Computed values

According to the study of a defect (r2SCAN+rVV10, along one configuration coordinate), a copper-for-mercury substitution in HgCd2Se3 (Cc) has a full width at half-maximum (FWHM) of the defect-related PL band at 300 K of 0.21 eV. At the the study of a defect (r2SCAN, along one configuration coordinate) level, a cadmium-for-silicon substitution in alpha-silicon nitride shows a full width at half-maximum (FWHM) of the defect-related PL band at 300 K of 0.64 eV and a Huang–Rhys parameter S of the defect center of 7.8. According to the study of a defect (r2SCAN, along one configuration coordinate), a lead-for-oxygen substitution in Ba3La4O9 (R3) has a full width at half-maximum (FWHM) of the defect-related PL band at 300 K of 0.62 eV and a Huang–Rhys parameter S of the defect center of 47.6. According to the study of a defect (r2SCAN, along one configuration coordinate), a cesium-for-strontium substitution in Sr2HfO4 (P42/ncm) has a full width at half-maximum (FWHM) of the defect-related PL band at 300 K of 0.71 eV and a Huang–Rhys parameter S of the defect center of 28.1. According to the study of a defect (r2SCAN+rVV10, along one configuration coordinate), a bismuth-for-sulfur substitution in MgCd3S4 (P-43m) has a full width at half-maximum (FWHM) of the defect-related PL band at 300 K of 0.34 eV and a Huang–Rhys parameter S of the defect center of 16.5. According to the study of a defect (r2SCAN, along one configuration coordinate), a magnesium-for-yttrium substitution in tetragonal yttrium oxyfluoride has a full width at half-maximum (FWHM) of the defect-related PL band at 300 K of 0.80 eV and a Huang–Rhys parameter S of the defect center of 32.3. At the the study of a defect (r2SCAN+rVV10, along one configuration coordinate) level, a cobalt-for-copper substitution in Cu2InAlTe4 (I-4) shows a full width at half-maximum (FWHM) of the defect-related PL band at 300 K of 0.33 eV and a Huang–Rhys parameter S of the defect center of 38.7. At the the study of a defect (r2SCAN, along one configuration coordinate) level, a boron-for-silicon substitution in alpha-zinc silicate shows a full width at half-maximum (FWHM) of the defect-related PL band at 300 K of 0.70 eV and a Huang–Rhys parameter S of the defect center of 13.1. According to the study of a defect (r2SCAN, along one configuration coordinate), Cr on Si's site in α-quartz SiO2 (P3221) has a full width at half-maximum (FWHM) of the defect-related PL band at 300 K of 0.89 eV and a Huang–Rhys parameter S of the defect center of 15.1. According to the study of a defect (r2SCAN, along one configuration coordinate), a beryllium-for-aluminum substitution in wurtzite aluminum nitride has a full width at half-maximum (FWHM) of the defect-related PL band at 300 K of 0.69 eV and a Huang–Rhys parameter S of the defect center of 17.6. At the the study of a defect (r2SCAN, along one configuration coordinate) level, a tin-for-sulfur substitution in rocksalt magnesium sulfide shows a full width at half-maximum (FWHM) of the defect-related PL band at 300 K of 0.45 eV and a Huang–Rhys parameter S of the defect center of 14.7. According to the study of a defect (r2SCAN+rVV10, along one configuration coordinate), a zirconium-for-bismuth substitution in BiCoC3O3 (I41/amd) has a full width at half-maximum (FWHM) of the defect-related PL band at 300 K of 0.46 eV and a Huang–Rhys parameter S of the defect center of 4.9. At the the study of a defect (r2SCAN, along one configuration coordinate) level, a molybdenum-for-vanadium substitution in Zn6VO4(PO4)3 (P1) shows a full width at half-maximum (FWHM) of the defect-related PL band at 300 K of 0.77 eV and a Huang–Rhys parameter S of the defect center of 16.3. At the the study of a defect (r2SCAN+rVV10, along one configuration coordinate) level, a niobium-for-copper substitution in Cu2CdGeTe3Se (Cm) shows a full width at half-maximum (FWHM) of the defect-related PL band at 300 K of 0.16 eV. At the the study of a defect (r2SCAN+rVV10, along one configuration coordinate) level, a silver-for-cadmium substitution in Cd4TeSe3 (Pmm2) shows a full width at half-maximum (FWHM) of the defect-related PL band at 300 K of 0.21 eV and a Huang–Rhys parameter S of the defect center of 9.3. According to the study of a defect (r2SCAN, along one configuration coordinate), Ru on Cu's site in CuNbO3 (C2/m) has a full width at half-maximum (FWHM) of the defect-related PL band at 300 K of 0.37 eV and a Huang–Rhys parameter S of the defect center of 5.2. At the the study of a defect (r2SCAN, along one configuration coordinate) level, an yttrium-for-tin substitution in rutile tin dioxide shows a full width at half-maximum (FWHM) of the defect-related PL band at 300 K of 0.63 eV and a Huang–Rhys parameter S of the defect center of 21.3. At the the study of a defect (r2SCAN+rVV10, along one configuration coordinate) level, a germanium-for-phosphorus substitution in AgP15 (P-1) shows a full width at half-maximum (FWHM) of the defect-related PL band at 300 K of 0.19 eV and a Huang–Rhys parameter S of the defect center of 3.7. At the the study of a defect (r2SCAN+rVV10, along one configuration coordinate) level, Ti on Cu's site in Cu2Ga2Te3S (C2) shows a full width at half-maximum (FWHM) of the defect-related PL band at 300 K of 0.18 eV and a Huang–Rhys parameter S of the defect center of 5.0. At the the study of a defect (r2SCAN, along one configuration coordinate) level, a ruthenium-for-mercury substitution in Cu2HgIn2S5 (Cm) shows a full width at half-maximum (FWHM) of the defect-related PL band at 300 K of 0.22 eV and a Huang–Rhys parameter S of the defect center of 5.6. According to the study of a defect (r2SCAN+rVV10, along one configuration coordinate), a sodium-for-cadmium substitution in Mg2Cd2TeSe3 (C2) has a full width at half-maximum (FWHM) of the defect-related PL band at 300 K of 0.37 eV and a Huang–Rhys parameter S of the defect center of 19.6. At the the study of a defect (r2SCAN, along one configuration coordinate) level, Ge on N's site in ScAl3N4 (Cm) shows a full width at half-maximum (FWHM) of the defect-related PL band at 300 K of 0.53 eV and a Huang–Rhys parameter S of the defect center of 8.7. At the the study of a defect (r2SCAN, along one configuration coordinate) level, a chromium-for-aluminum substitution in CuCdAlS3 (Cm) shows a full width at half-maximum (FWHM) of the defect-related PL band at 300 K of 0.31 eV and a Huang–Rhys parameter S of the defect center of 10.3. According to the study of a defect (r2SCAN, along one configuration coordinate), a vanadium-for-titanium substitution in cubic Zn2Ti3O8 has a full width at half-maximum (FWHM) of the defect-related PL band at 300 K of 0.59 eV and a Huang–Rhys parameter S of the defect center of 10.0. At the the study of a defect (r2SCAN+rVV10, along one configuration coordinate) level, a lithium-for-mercury substitution in Mg2HgSe3 (Cc) shows a full width at half-maximum (FWHM) of the defect-related PL band at 300 K of 0.48 eV and a Huang–Rhys parameter S of the defect center of 29.4. At the the study of a defect (r2SCAN, along one configuration coordinate) level, a titanium-for-tantalum substitution in M'-yttrium tantalate shows a full width at half-maximum (FWHM) of the defect-related PL band at 300 K of 0.66 eV and a Huang–Rhys parameter S of the defect center of 19.9. According to the study of a defect (r2SCAN+rVV10, along one configuration coordinate), a tin-for-selenium substitution in CdZn2Se3 (Cc) has a full width at half-maximum (FWHM) of the defect-related PL band at 300 K of 0.38 eV and a Huang–Rhys parameter S of the defect center of 27.5. At the the study of a defect (r2SCAN, along one configuration coordinate) level, a copper-for-cadmium substitution in MgCdSi2P4 (I-4) shows a full width at half-maximum (FWHM) of the defect-related PL band at 300 K of 0.19 eV. According to the study of a defect (r2SCAN+rVV10, along one configuration coordinate), Hf on V's site in V2O5 (C2/m) has a full width at half-maximum (FWHM) of the defect-related PL band at 300 K of 0.64 eV and a Huang–Rhys parameter S of the defect center of 13.6. According to the study of a defect (r2SCAN, along one configuration coordinate), a manganese-for-vanadium substitution in tetragonal lanthanum vanadate (I41/amd) has a full width at half-maximum (FWHM) of the defect-related PL band at 300 K of 0.67 eV and a Huang–Rhys parameter S of the defect center of 9.7. According to the study of a defect (r2SCAN+rVV10, along one configuration coordinate), a copper-for-zinc substitution in MgZnSn2As4 (I-4) has a full width at half-maximum (FWHM) of the defect-related PL band at 300 K of 0.13 eV. According to the study of a defect (r2SCAN+rVV10, along one configuration coordinate), a cadmium-for-arsenic substitution in anorpiment (arsenic trisulfide) (P-1) has a full width at half-maximum (FWHM) of the defect-related PL band at 300 K of 0.47 eV and a Huang–Rhys parameter S of the defect center of 39.3.